monoclinic HfB₂O₅ (space group P2₁/c)
functional: HSE06+D3
elastic constant C33: 478 GPa
elastic constant C44: 165 GPa
elastic constant C66: 141 GPa

orthorhombic europium manganite
functional: RPBE
elastic constant C33: 242 GPa
elastic constant C44: 82.8 GPa
elastic constant C66: 90.0 GPa